| Formula | System | Theory | Mean internal parameter u |
|---|---|---|---|
| La-doped wurtzite Zn0.67Mg0.33O with La on 12.5% of cation sites and charge-compensating vacancies on 6.25% of cation sites | stress-free, one quasi-random Zn23Mg16La6O48 cell | r2SCAN+rVV10 | 0.4105 |